SrAgAuSn2 [I-4m2], 119Sn Mössbauer spectrum / r²SCAN / isomer shift against CaSnO3 or SnO2 (Sn): 1.93 mm/s / quadrupole splitting (Sn): -0.64 mm/s / field gradient Vzz (Sn): 7.29 ×10²¹ V/m² / field gradient's asymmetry (Sn): 0.58
MgSn(SO<sub>4</sub>)<sub>2</sub> [C2/m, no. 12], Mössbauer signal from 119Sn nuclei / r²SCAN / isomer shift against CaSnO3 or SnO2 (Sn): 4.68 mm/s / quadrupole splitting (Sn): 0.56 mm/s / field gradient Vzz (Sn): -6.72 ×10²¹ V/m² / field gradient's asymmetry (Sn): 0.12
Ru2TiSn [P4/mmm], 119Sn Mössbauer spectrum / r²SCAN / isomer shift against CaSnO3 or SnO2 (Sn): 1.16 mm/s / quadrupole splitting (Sn): -0.66 mm/s / field gradient Vzz (Sn): 7.92 ×10²¹ V/m² / field gradient's asymmetry (Sn): 0.00
CoPdSn<sub>4</sub> [P4/mmm, no. 123], Mössbauer signal from 119Sn nuclei / r²SCAN / isomer shift against CaSnO3 or SnO2 (Sn): 1.93 mm/s / quadrupole splitting (Sn): 0.59 mm/s / field gradient Vzz (Sn): -6.24 ×10²¹ V/m² / field gradient's asymmetry (Sn): 0.96
CaY<sub>2</sub>Sn<sub>2</sub> [P4/mbm, no. 127], Mössbauer signal from 119Sn nuclei / r²SCAN / isomer shift against CaSnO3 or SnO2 (Sn): 1.81 mm/s / quadrupole splitting (Sn): -1.45 mm/s / field gradient Vzz (Sn): 17.5 ×10²¹ V/m² / field gradient's asymmetry (Sn): 0.00
Ca<sub>4</sub>HgSn<sub>2</sub> [R-3m, no. 166], Mössbauer signal from 119Sn nuclei / r²SCAN / isomer shift against CaSnO3 or SnO2 (Sn): 1.85 mm/s / quadrupole splitting (Sn): -0.10 mm/s / field gradient Vzz (Sn): 1.22 ×10²¹ V/m² / field gradient's asymmetry (Sn): 0.00
Ag<sub>2</sub>SnBi [Pbcm, no. 57], Mössbauer signal from 119Sn nuclei / r2SCAN+rVV10 / isomer shift against CaSnO3 or SnO2 (Sn): 2.40 mm/s / quadrupole splitting (Sn): -0.48 mm/s / field gradient Vzz (Sn): 5.66 ×10²¹ V/m² / field gradient's asymmetry (Sn): 0.38
NbSn<sub>2</sub> [P6<sub>2</sub>22, no. 180], Mössbauer signal from 119Sn nuclei / r²SCAN / isomer shift against CaSnO3 or SnO2 (Sn): 1.87 mm/s / quadrupole splitting (Sn): 0.99 mm/s / field gradient Vzz (Sn): -11.1 ×10²¹ V/m² / field gradient's asymmetry (Sn): 0.69